Simulation summary

The (11-20) surface of LaNi2In (P63/mmc) (11.0 Å film) was studied in DFT-HSE06, where its work function equals 3.40 eV.

Within DFT-r2SCAN, tetragonal scandium indium aluminum nitride (Sc2InAlN4) (P4mm) is found to have an energy of formation of -1.31 eV per atom.

Within DFT-PBEsol, a neutral Hf monovacancy (VHf) in monoclinic hafnium niobium nickel silicide (HfNbNiSi2) (C2/m) (pure-element reservoirs, 30-atom supercell) is found to have a defect formation energy of 3.68 eV.

Ni-site Pb (PbNi) in trirutile-type nickel tantalate (1 out of 4) was studied in r2SCAN+rVV10, where its net spin moment of the cell equals 6 μB and its largest spin moment on one atom equals 1.698 μB.